Simulation summary

Calculations on one F atom on free-standing graphene with a four-atom hole (one C and its three neighbours) whose 6 rim atoms each carry one H (in the landing configuration) with HSE06-D3(BJ) on r2SCAN+rVV10 geometries yield a net spin moment of 1 Bohr magnetons. With HSE06-D3(BJ)//r2SCAN+rVV10 with a ωB97M-V cluster correction, we obtain for the etch step (*O)SiF3 + HF(g) + H2O(g) → *OH + H2O(g) + SiF4(g) (HF breaking the last Si-O back bond, with H2O as the proton's relay; once the site has reacted with 1 HF) on a-SiO2 with 4.1 F atoms/nm² (reaction site: Si, initial bonds to F: 1.56, 1.57 and 1.57 Å, to O: 1.61 Å, bond broken: 1.61 Å, cell area: 1.45 nm²) (remark: r2SCAN+rVV10 missed its lab check on barriers; one patch of a glass that a learned potential made; one site of one small amorphous model; the saddle may be that of another motion; the surface is metastable, as it has a lower form) an energy barrier from the adsorbed reactants to the transition state of 0.54 eV, a ΔE‡ measured from the separated reactants of -0.33 eV, a reverse activation energy relative to the adsorbed products of 0.81 eV and a ΔE_overall (maximum of later-state minus earlier-state energy, incl. desorption) of 0.95 eV.